Computed values

Q: What does DD-RSH-CAM give for C on Ge's site in α-quartz GeO2 (P3121) (remark: this charge state isn't settled)?
A: The C–O nearest-neighbour bond length for charge +1 is 1.26 angstrom, the carbon displacement from the lattice site in the +1 charge state is 0.71 angstrom, the C–O nearest-neighbour bond length for charge 0 is 1.36 angstrom, the carbon displacement from the lattice site in the 0 charge state is 0.12 angstrom, the C–O nearest-neighbour bond length for charge -2 is 1.19 angstrom and the carbon displacement from the lattice site in the -2 charge state is 1.12 angstrom.

Q: What does r²SCAN give for the C_Zr defect in tetragonal zirconia?
A: The C–O nearest-neighbour bond length for charge +4 is 1.28 angstrom, the carbon displacement from the lattice site in the +4 charge state is 1.30 angstrom, the C–O nearest-neighbour bond length for charge +2 is 1.27 angstrom, the carbon displacement from the lattice site in the +2 charge state is 1.26 angstrom, the C–O nearest-neighbour bond length for charge 0 is 1.30 angstrom and the carbon displacement from the lattice site in the 0 charge state is 0.73 angstrom.